We ran DFT-r2SCAN on Ti3NbIr2 (space group Cmmm, no. 65) and found that its elastic shear modulus is 96 GPa and its modulus of elasticity is 251 GPa. We ran DFT-r2SCAN on MoGaGe (space group P3212, no. 153) and found that its calculated density is 8.78 g/cm^3, its energy relative to the most stable decomposition products is 20 meV per atom, its E_coh is 4.26 eV/atom and its electronic DOS g(EF) is 0.62 per eV per atom.